First-principles data

tetragonal MgNScY2 [P4/mmm] by r2SCAN meta-GGA → a 4.954 Å, unit-cell parameter c 4.399 Å, density 4.016 g/cm^3, mean nearest-neighbour (NN) spacing 2.533 Å
rhombohedral MoNbP3Ta [R3] by HSE06 hybrid DFT (remark: without LO-TO splitting) → maximum zone-center phonon frequency (no LO-TO splitting) 404 cm⁻¹